DFT results

We ran GGA-PBEsol on a neutral W vacancy (site 1 of 2) in TaW3Si8 (Fmmm) (24-atom cell, from the pure elements) (remark: doubtful: it includes the strain energy of another functional's geometry) and found that its formation energy is 4.39 eV.
When a neutral phosphorus monovacancy (site 1 of 6) in beta-ruthenium tetraphosphide (P-rich case, periodic cell with 30 atoms) is calculated with vdW-DF-cx (remark: doubtful: it includes the strain energy of another functional's geometry), the formation energy is 3.41 eV.
When a neutral hydrogen interstitial defect in chromium disilicide (I4/mmm, No. 139) (Cr-rich case, periodic cell with 27 atoms) is calculated with GGA-PBE, the formation energy is 1.34 eV.
We ran GGA-PBEsol on a neutral boron-on-carbon antisite defect in CaTiB<sub>4</sub>C<sub>4</sub> (P4/m, No. 83) (40-atom supercell, referenced to the pure elements) and found that its formation energy is 1.05 eV.
We ran GGA-PBEsol on a neutral niobium monovacancy (site 1 of 2) in niobium subcarbide (Pnma, No. 62) (C-rich case, periodic cell with 24 atoms) and found that its formation energy is 4.14 eV.
We ran LDA on a neutral arsenic-on-antimony antisite defect (site 2 of 4) in InGaAlSb<sub>2</sub>As (Pm, No. 6) (24-atom supercell, referenced to the pure elements) (remark: doubtful: it includes the strain energy of another functional's geometry) and found that its formation energy is -0.29 eV.
When a neutral gallium monovacancy (4-fold site) in Ga<sub>2</sub>CS (R3m, No. 160) (28-atom supercell, referenced to the pure elements) is calculated with rVV10 (remark: doubtful: it includes the strain energy of another functional's geometry), the formation energy is 2.20 eV.
When a neutral germanium-on-tin antisite defect (site 2 of 2) in ordered Sn<sub>0.75</sub>Ge<sub>0.25</sub>O<sub>2</sub> (Immm, No. 71) (24-atom supercell, referenced to the pure elements) is calculated with PBE+D3(BJ) (remark: doubtful: it includes the strain energy of another functional's geometry), the formation energy is 0.54 eV.